Calculated properties

RbMnCl3 (P4/mbm), spins up-up-down | DFT-PBEsol | mean NN distance: 2.696 angstrom
NbMoAl6 (P4/mmm), -4.5% uniaxial strain along [001], other dimensions held | DFT-r2SCAN | mean NN distance: 2.694 angstrom | d$_{min}$(Mo–first shell): 2.694 angstrom | d$_{max}$ from Mo to its first coordination shell: 2.749 angstrom
F$_{5}$FrKMn (Pmmm, orthorhombic), sheared by +3.6% between the [001] and [100] axes | DFT-HSE06 | mean NN distance: 2.181 angstrom | d$_{min}$(Fr–first shell): 3.146 angstrom | d$_{max}$ from Fr to its first coordination shell: 3.346 angstrom
Al$_{3}$As$_{3}$BSb (Amm2, orthorhombic), at the lattice parameters of Al$_{3}$BP$_{3}$Sb | DFT-r2SCAN | mean NN distance: 2.244 angstrom | mean radius of the first coordination shell around the arsenic site: 2.262 angstrom
Ca$_{6}$Eu (R-3, rhombohedral), under biaxial strain of +2.4% in the (0001) plane, other dimensions fixed | DFT-PBEsol | mean NN distance: 3.715 angstrom | d$_{min}$(Eu–first shell): 3.715 angstrom | d$_{max}$ from Eu to its first coordination shell: 3.810 angstrom
Mg2Si (Pnma), +1.6% uniaxial strain along [001], other dimensions held | DFT-r2SCAN | mean NN distance: 2.711 angstrom | d$_{min}$(Si–first shell): 2.660 angstrom | d$_{max}$ from Si to its first coordination shell: 3.092 angstrom
orthorhombic SiS2 (Ibam), -4.5% biaxial strain in the (010) plane, other dimensions held | HSE06+D3 | mean NN distance: 2.109 angstrom | d$_{min}$(Si–first shell): 2.109 angstrom | d$_{max}$ from Si to its first coordination shell: 2.109 angstrom
Cu$_{2}$ScSi$_{2}$Ti (P2$_{1}$/m, monoclinic), at the lattice parameters of ZrScCu$_{2}$Si$_{2}$ | DFT-r2SCAN | mean NN distance: 2.506 angstrom | Ti-site bond length averaged over the 16 nearest neighbours: 3.001 angstrom
MgSe$_{2}$Te$_{2}$Zn$_{3}$ (Cmmm, orthorhombic), at the lattice parameters of MgCd$_{3}$Se$_{2}$Te$_{2}$ | DFT-r2SCAN | mean NN distance: 2.805 angstrom | Zn-site bond length averaged over the 6 nearest neighbours: 2.935 angstrom
Al$_{2}$FeIr$_{2}$MnNb$_{2}$ (P-4m2, tetragonal), under biaxial strain of +1.5% in the (001) plane, other dimensions fixed | DFT-PBEsol | mean NN distance: 2.647 angstrom | d$_{min}$(Fe–first shell): 2.644 angstrom | d$_{max}$ from Fe to its first coordination shell: 2.649 angstrom
CuNb$_{2}$ (I4/mcm, tetragonal), at the lattice parameters of Nb$_{2}$Pt | DFT-r2SCAN | mean NN distance: 2.701 angstrom | Cu-site bond length averaged over the 10 nearest neighbours: 2.720 angstrom
AgAu$_{3}$In (P-1, triclinic), at the lattice parameters of AgCu$_{3}$In | DFT-PBEsol | mean NN distance: 2.519 angstrom | mean radius of the first coordination shell around the gold site: 2.750 angstrom